[r²SCAN] NdAgAs2 in P4/nmm (remark: 4f levels left out): theoretical band gap = 0.00 eV
[r²SCAN] Lu2PdN2 in I4/mmm: net moment = 0.00 μB/atom
[HSE] monoclinic BaMgMo2O8 in C2/c: theoretical least direct gap = 5.92 eV, density = 3.93 g/cm³, energy above competing phases = 2 meV/atom
[r²SCAN] rhombohedral Cl6GdSc in R-3: bulk modulus = 20 GPa
[GGA-PBE] orthorhombic thallous fluoride in Cmcm: density = 7.61 g/cm³, cohesive energy = 3.30 eV/atom; vs observed: TlF (Pbcm): density 8.23 g/cm³ (277 K), cohesive energy 582 kJ/mol (heats of formation)
[r²SCAN+rVV10] tetragonal AuCuIn2Te4 in P-421m: bulk modulus = 35 GPa
[r²SCAN+U] monoclinic Cr3KO8 in C2/m: density = 3.02 g/cm³
[HSE] caesium silver antimony iodide double perovskite: theoretical band gap = 0.94 eV